Computed values

When C3 Fe6 Ge2 Lu3 Si1 in Cmcm is calculated with DFT (r2SCAN), the formation energy per atom is -0.39 eV/atom.
When NiRh4Bi5 in C2/c is calculated with r2SCAN+rVV10, the formation energy per atom is -0.16 eV/atom.
When Ba1 O5 Sn2 in C2/c is calculated with DFT (r2SCAN), the formation energy per atom is -2.12 eV/atom.
We ran DFT (r2SCAN) on Gd3 Ni2 Pb1 in Pmmn and found that its formation energy per atom is -0.41 eV/atom.